Calculated properties

Ti₂VS₂Se₄ in P3m1 (at the lattice parameters of Nb₂VS₂Se₄) was studied in PBEsol+DMFT, where its theoretical band gap equals 0.00 eV.
Within r²SCAN, VRh₆In in P4/mmm is found to have a theoretical band gap of 0.00 eV.
HfTiFe₃Sb₂ in Cm (Cm atomic arrangement) was studied in LC-ωPBE, where its theoretical band gap equals 5.95 eV.
In7Te in Fm-3m (-0.8% uniaxial strain along [111]) was studied in LDA, where its theoretical band gap equals 0.00 eV.
Within rSCAN, Y3TaO7 in Cmcm (+2.25% shear strain between [001] and [100]) is found to have a theoretical band gap of 4.05 eV.
C₅H₁₄ClN₃ in P2₁/c (under an applied pressure of 8 GPa) was studied in r2SCAN+D3(BJ) (remark: doubtful: the cell isn't fully relaxed), where its theoretical band gap equals 4.66 eV.
MgZnZr2P4O16 in C2/m was studied in HSE, where its theoretical band gap equals 5.39 eV.
Within r2SCAN+SOC, CrRuIr2 in P4/mmm (remark: doubtful) is found to have a theoretical band gap of 0.00 eV.